- α-Al$_2$O$_3$, C–C defect pair ($\mathrm{C_{O}}$–$\mathrm{C_{O}}$), charge +1, spin 1/2, about C1 symmetry, nucleus: O with 4 Al at 1.84 to 1.98 Å, 3.74 Å from the atom with the most spin: HSE06 isotropic ¹⁷O hyperfine coupling a -16.8 MHz, axial ¹⁷O hyperfine coupling b (A∥ = a + 2b) -3.21 MHz, quadrupole coupling eQVzz/h of ¹⁷O 2.63 MHz, field-gradient asymmetry η 0.42, net spin on the atom (in its Voronoi cell) 0.021 electrons, net s spin on the atom (in its PAW sphere) 0.002 electrons